First-principles data

Within r2SCAN-D4/SMD//B3LYP-D4, the aqueous-phase reaction of HF₂⁻ and NH₄⁺ with the silicon cluster model Si(SiH₃)F₂-SiH₃ that breaks the Si–Si bond (3 additional explicit water molecules, 1 M preassociated etchant, associative pathway) (remark: this method missed its lab check; the change with temperature is unreliable; rough, as its top isn't a saddle; B3LYP-D4 and ωB97M-V disagree, so the saddle may be misplaced) is found to have a log10 of the Eyring rate per bond in s⁻¹ (80 °C, 1 mol/L of preassociated etchant) of 2.2. Within r²SCAN, a lanthanum atom occupying a zirconium lattice site (La_{Zr}) in monoclinic Hf1 O4 Zr1 [#4] (ordered alloy) is found to have a distance from the La atom to its nearest neighbour, O (charge 0) of 2.22 Å and a displacement of the La atom from the lattice site (charge 0) of 0.11 Å. Within r²SCAN, N_i at the CoSi₂(111)/Ti(0001) CSL interface (Si-terminated CoSi₂) (solute in its most stable interstice, coverage 1 atom per 0.86 nm², 7 surface cells matched to 12, twisted by 10.9°, Ti lattice strained -2.2% and -2.2%) (remark: not checked against measurements; an idealized interface, with no sites tried inside the Ti; the partner has distorted; the host has moments that may be an artifact; the interface was relaxed in a higher electronic state) is found to have a segregation energy from an interstitial site in bulk CoSi2 (negative if bound) of -5.75 eV. Within ωB97X-D3(BJ), the transition state of the gas-phase protolysis Ru(C2H5)Cp(CO)2 + HN(CH3)2 → Ru(N(CH3)2)Cp(CO)2 + C2H6 (reaction path with spin multiplicity 1) is found to have a H-C distance (forming bond) of 1.41 Å and a H-C Mayer bond order (forming bond) of 0.57. Within r2SCAN + a Boltzmann size-effect model, cubic YSn₃ ((111) single crystal, transport along [101̄], fully diffuse surface scattering (p = 0)) (remark: not checked against measurements; its bulk resistivity comes from a calculation that missed its lab check; the phonons aren't converged) is found to have a thin-film resistivity at 295 K (5 nm thick) of 35.8 μΩ cm, a thin-film resistivity at 295 K (10 nm thick) of 31.8 μΩ cm and a thin-film resistivity at 295 K (20 nm thick) of 29.8 μΩ cm. Within RPBE//rev-vdW-DF2, the reaction cyclo[CCCHCHCH]* → CHCHCHCC* on Al-terminated RuAl(100) precovered with 5.6 Cl per nm² (cell cross-section 1.07 nm^2) (remark: not checked against measurements; the layer rearranges into a higher form than its reference, and a lower one may exist; the surface itself rearranges; the search may have missed a lower arrangement of the layer) is found to have a reaction energy (each species adsorbed separately) of 0.98 eV. the gas-phase dissociative ionization e⁻ + As(NMe2)3 → As(NMe2)2 + NMe2⁺ + 2 e⁻ was studied in r2SCAN-D4//ωB97X-D3(BJ) (remark: not checked against measurements; a ground state's spin is unsure; the ion is taken intact, though it has a lower isomer), where its thermochemical threshold energy at 0 K equals 10.76 eV. N/ZrSi₂(021) (Si-terminated surface) (axes c < a < b, 1.6 N atoms/nm², most stable site) was studied in rev-vdW-DF2, where its vibrational frequency of N in the fixed host (lowest of three modes) equals 318 cm⁻¹, its vibrational frequency of N in the fixed host (middle of three modes) equals 359 cm⁻¹ and its vibrational frequency of N in the fixed host (highest of three modes) equals 728 cm⁻¹.